## InGaZnO4 quenched into the amorphous state at 270 K ps⁻¹, O atom (bonded to 2 In and 1 Zn at 1.92 to 2.12 Å), defect-free, melt-quenched sample 6
HSE06 on r2SCAN geometries results
remark: such values missed their lab check; a learned potential made the glass
¹⁷O quadrupolar coupling constant C_Q: 3.31 MHz

## α-cristobalite SiO2(101) with an initial single-silanol density of 4.9 nm⁻², following HCl adsorption at 0.6 nm⁻², 1.63 nm^2 surface supercell
rev-vdW-DF2//r2SCAN+rVV10 results
ΔV_vac relative to the unmodified surface, referenced to the bulk-like potential in the slab interior: -0.02 eV

## amorphous mixed oxide of indium, gallium and zinc in the atomic proportions 2:1:1, O atom (bonded to 2 In and 1 Ga at 1.81 to 2.12 Å), defect-free, melt-quenched sample 6
DFT-r2SCAN results
remark: such values missed their lab check; a learned potential made the glass
¹⁷O quadrupolar coupling constant C_Q: 5.54 MHz
electric-field-gradient (EFG) asymmetry η: 0.27

## reaction MoO2Cl2(g) + CH3OH(g) → Mo(s) + HCHO(g) + O2(g) + 2 HCl(g)
optB88-vdW//rev-vdW-DF2 results
remark: this method missed its lab check, putting depositions too far uphill
E_elec(products) − E_elec(reactants): 6.72 eV
ΔG at 200 °C with each gas at 1 bar: 5.21 eV
ΔG at 300 °C with each gas at 1 bar: 4.95 eV
ΔG at 400 °C with each gas at 1 bar: 4.70 eV

## Ru(0001) with 1.0 Cl/nm² on the terrace, etch step *RuCl + *Cl → RuCl2(g) (the Ru is an adatom, and takes Cl from the terrace), 1.01 nm^2 surface supercell
r2SCAN+rVV10 results
remark: the open-shell product is less sure
ΔE_ZPE for the reaction to the separated products: -0.05 eV

## β-Ga2O3, Al_Ga center, tetrahedral Ga site, neutral, 1e20 defects/cm³, 300 K, relaxation-time approximation
HSE06 (partly with r2SCAN force constants) + T-matrix and Boltzmann transport results
remark: the same calculation in r2SCAN missed its lab check
phonon frequency at 50% cumulative lattice thermal conductivity: 2.2 THz
phonon mean free path at 50% cumulative thermal conductivity: 77 nm

## Rh (space group Fm-3m), Os on Rh's site at the coherent twin boundary on (111)
DFT-r2SCAN results
remark: not checked against measurements
segregation energy at the site closest to the fault plane (negative = bound): -0.044 eV

## the aqueous conversion of [Zn(C4H5NO4)(H2O)3] (octahedral, singlet, ligand bound by 1 amine N and 2 carboxyl O) to [Zn(C4H5NO4)(H2O)4] (octahedral, singlet, ligand bound by 1 amine N and 1 carboxyl O), balanced by liquid water; ligand, in any protonation state: L-aspartate
ωB97M-V/SMD//B3LYP-D4 with no outer waters results
remark: not checked against measurements
standard free energy change ΔG° at 25 °C: 17.9 kJ/mol

## otherwise hydrogen-saturated 2×1 silicon (001) surface, band of the symmetric Si-H stretch of SiH3 bonded to Ge (mixed with the antisymmetric Si-H stretch of SiH3 bonded to Si; 2 modes per cell) at the reacting site after the step Si2H6(g) → SiH3* + SiH3* (at neighbouring atoms of two dimers in one row (bare Si and bare Ge)), supercell cross-section 2.4 nm²
DFT-PBEsol results
remark: not checked against measurements; the product may have lower forms
IR band intensity per simulation cell (electric field along the surface normal): 22 km/mol

## C2H6 adsorbate on a clean NiAl(110) substrate, molecularly adsorbed at 1.08 per nm²
r2SCAN+rVV10 results
remark: this method missed its lab check
adsorption energy (negative if bound): -0.21 eV

## a-HfO2 with an OH site density of 6.7 sites/nm², MoCl5 adsorbed on a full inhibitor layer of aniline (bound by aniline + OH* → C6H6N* + H2O; 4.2 per nm²), less one molecule per cell,, simulation cell cross-section 1.19 nm²
r2SCAN+rVV10 results
remark: one patch of a glass that a learned potential made
nearest-neighbor distance from the molecule's Cl to surface Hf: 2.66 Å
nearest-neighbor distance from the molecule's Mo to surface O: 2.14 Å
vertical position of the precursor's Mo atom relative to the topmost non-hydrogen atom of the unperturbed layer, positive above: -3.7 Å
net Bader charge on the adsorbed molecule: -0.93 e

## β-Si3N4 (space group P63/m, #176), Au_i center, spin magnetic moments of 0 and 1 μB in charge states +1 and 0, respectively
DFT-r2SCAN results
ΔQ (+1/0): 1.37 amu^½ Å
largest shift in atomic position between the relaxed +1 and 0 charge states: 0.17 Å

## bare Pt(111), one impact of a neutral 6.8 eV Xe atom, incident at 30° from the normal, on a line that passes 1.76 Å from Pt at the top and 1.02 Å from Pt at the top, slab at 0 K
r2SCAN molecular dynamics results
remark: not checked against measurements; one trajectory, not a mean
kinetic energy of the reflected xenon atom: 2.75 eV
retained energy fraction of reflected Xe: 40.5 %
exit angle of the scattered Xe from the surface normal: 48 °
θ_scat of reflected Xe (measured from the incident direction): 103 °

## the reaction IrCp(CO)2* + O* → Ir(CO)2* + cyclo[CH(O)CHCHCHCH]* on Ir(211)
rev-vdW-DF2 results
remark: this method missed its lab check; a pose with a barely broken bond is lower; a much lower path may exist; only an estimate, as no saddle converged
energy barrier measured from the isolated adsorbed reactants: 2.47 eV

## Ru(cyclo[C(CHCH3)CHCHCHCH]) adsorbed on Al-terminated RuAl(100)
r2SCAN+rVV10//rev-vdW-DF2 results
remark: the same calculation in rev-vdW-DF2 missed its lab check
E_f [reference phases: Ru(s), CH4(g), H2(g)]: 7.75 eV